Computed values

Q: What does GGA-PBEsol give for Nb2SrBa3O9 [#164]?
A: The lattice constant a is 5.899 Å, the cell parameter along the c axis is 7.709 Å, the mass per unit volume is 5.928 g/cc, the average nearest-neighbour interatomic distance is 2.157 Å and the mean interatomic distance between niobium and its 3 nearest neighbouring atoms is 1.888 Å.

Task: estimate the WC result for a (11-20) slab of NiBa2Ge [#160] (4.3 Å film) (remark: doubtful: it includes the strain energy of another functional's geometry).
Answer: specific surface energy 0.74 J/m²

Task: estimate the GGA-PBEsol result for Zn3Cd4Te7 [#160].
Answer: calculated widest band gap in the vicinity of the Fermi level 0.677 eV and calculated E_gap (HOMO-LUMO) 0.677 eV

Task: estimate the HSE result for a neutral N vacancy (site 4 of 5) in In2Al3N5 [R3m] (40-atom cell) (remark: doubtful).
Answer: calculated widest band gap in the vicinity of the Fermi level 1.777 eV and net magnetic moment of the simulation cell (spin only) 1 μB

Q: What does PBEsol+U give for a (100) slab of uranous-uranic oxide [#65] (3.5 Å film)?
A: The electron affinity χ is 4.63 eV.

Q: What does r2SCAN+SOC give for the (110) surface of Sr3CaZn2 [P4/mmm] (8.2 Å film)?
A: The work function Φ is 2.73 eV.

Task: estimate the r2SCAN-L result for Sn replacing Cd in CdYb [#221] (1 in 16).
Answer: D(E) averaged from about 0.4 eV below to about 0.4 eV above EF 0.568 states/eV per atom

Task: estimate the GGA-PBEsol result for the (11-20) surface of FrRuF6 [R-3m] (12.2 Å film).
Answer: electron affinity χ 6.39 eV

Q: What does WC give for Ag replacing Ir (next to 8 Cu, 2 Ir and 2 Pt) in Cu4PtIr3 [#12] (16.7% Ag)?
A: The D(E) averaged from about 0.4 eV below to about 0.4 eV above EF is 0.913 states/eV per atom.

Q: What does vdW-DF-C09 give for the neutral H interstitial in Ga2CuTe4 [#121] (35-atom cell)?
A: The D(E) averaged from about 0.4 eV below to about 0.4 eV above EF is 0.376 states/eV per atom.

Q: What does HSE give for a neutral vacancy on the C sublattice (site 5 of 6) in WNb3Si2C6 [#156] (36-atom cell, from the pure elements) (remark: doubtful: it includes the strain energy of another functional's geometry)?
A: The defect formation energy is 1.45 eV.

Task: estimate the GGA-PBEsol result for a neutral Si-on-Sn antisite (site 1 of 2) in Sn3Si11 [I-4m2] (28-atom cell).
Answer: D(E) averaged from about 0.4 eV below to about 0.4 eV above EF 0.058 states/eV per atom

Task: estimate the DFT-LDA result for InGa5Te3Se3 [Cm].
Answer: calculated bandgap 0.83 eV

Task: estimate the EAM (force field) result for a (11-20) slab of CuAg3Co2 [#156] (5.4 Å film).
Answer: specific surface energy 1.28 J/m²

Task: estimate the GGA-PBEsol result for Pd replacing Co in AlFeCo2 [#225] (1 in 16).
Answer: D(E) averaged from about 0.4 eV below to about 0.4 eV above EF 0.548 states/eV per atom, spin polarisation near the Fermi level -27.26 %, net magnetic moment of the simulation cell (spin only) 40.22 μB and maximum spin magnetic moment on a single atom 2.782 μB

Q: What does SevenNet-l3i5 (machine-learned potential) give for a neutral Ni-on-Cu antisite (site 2 of 2) in Ti2IrNiCu2Al2 [P-4m2] (32-atom cell, from the pure elements)?
A: The defect formation energy is -0.63 eV.

Experiment gives NiAl2O4 (Fd-3m) a = 8.061 Å (H1_1 (spinel type), diffraction).
Task: estimate the r²SCAN result for nickel(II) aluminate spinel.
Answer: lattice constant a 8.066 Å

Q: What does GGA-PBEsol give for Hg3CdS2Te2 [#160]?
A: The wavenumber of the lowest-lying optical phonon at the Brillouin zone centre (negative if imaginary) is 18.31 cm^-1.

Q: What does DFT-LDA give for a (100) film of Ca2Pd2Bi (about 8 Å thick (on the ordered crystal's own axes), with Ba for the outermost Ca) (remark: doubtful)?
A: The D(E) averaged from about 0.2 eV below to about 0.2 eV above EF is 0.412 states/eV per atom.

Task: estimate the MACE-MPA-0+D3(BJ) (machine-learned potential) result for SrZnO2 [P3121] (remark: without LO-TO splitting).
Answer: top zone-centre optical mode 586 cm^-1

Task: estimate the HSE result for Zr4IrGa [I422].
Answer: D(E) averaged from about 0.2 eV below to about 0.2 eV above EF 0.626 states/eV per atom

Q: What does optPBE-vdW give for ThNCl [P4/nmm]?
A: The atomic volume is 19.8 Å^3/atom.

Q: What does PBEsol+DMFT give for Ta3Co6AsP5 [P31c] (far pair)?
A: The largest long-lived d-shell local moment in the paramagnetic state is 0.109 μB and the largest equal-time local magnetic moment of any d shell is 1.361 μB.

Task: estimate the EAM (force field) result for a (010) slab of Al4CoTi [#38] (7.8 Å film).
Answer: specific surface energy 1.15 J/m²

Q: What does r²SCAN give for Ga substituting for Cd in chalcopyrite CdGeAs2 [I-42d] (1 in 8)?
A: The calculated E_gap (HOMO-LUMO) is 0.000 eV.

Q: What does r²SCAN give for Bi replacing Sn in SnAuAs [#156] (1 in 9)?
A: The lattice constant a is 3.965 Å, the cell parameter along the c axis is 4.836 Å, the mean distance between the dopant and its 6 nearest neighbours is 2.912 Å and the relative change in volume per atom is 1.071 %.

When bulk Sb2Se3 (orthorhombic, Pnma) is measured, the band gap is 1.2 eV.
Q: What does r²SCAN give for the (010) surface of Sb2Se3 [P21/m] (8.0 Å film)?
A: The calculated bandgap is 1.46 eV.

Q: What does GGA-PBEsol give for Zr6CN3 [#5]?
A: The D(E) averaged from about 0.4 eV below to about 0.4 eV above EF is 0.403 states/eV per atom, the shear modulus (VRH average) is 120.1 GPa, the E_Hill is 296.9 GPa, the maximum zone-centre phonon frequency ω_max of the modelled cell is 594.2 cm^-1, the ΔH_mix relative to Zr3N2 (Immm) and Zr3C2 (Immm) is -18.13 meV atom⁻¹ and the ν (Hill average) is 0.236.

Task: estimate the GGA-PBEsol result for Zn3Si2GeP6 [C2].
Answer: CBM effective mass 0.20 m_e

Task: estimate the r2SCAN+rVV10 result for Zn replacing Cu in CuHf2As4 [#115] (1 in 4) (remark: doubtful: it includes the strain energy of another functional's geometry).
Answer: substitutional energy 0.25 eV

Task: estimate the GGA-PBEsol result for the (001) surface of YIrSn [Pnma] (11.9 Å film).
Answer: specific surface energy 1.51 J/m²

Task: estimate the B1WC result for a neutral vacancy on the O sublattice (next to 5 Li and 1 Np) in NpLi4O5 [#87] (30-atom cell) (remark: doubtful: the moment doesn't fit the electron count, so bands are partly filled on this k-mesh).
Answer: calculated widest band gap in the vicinity of the Fermi level 1.336 eV, calculated E_gap (HOMO-LUMO) 0.000 eV, net magnetic moment of the simulation cell (spin only) 4.001 μB and maximum spin magnetic moment on a single atom 1.497 μB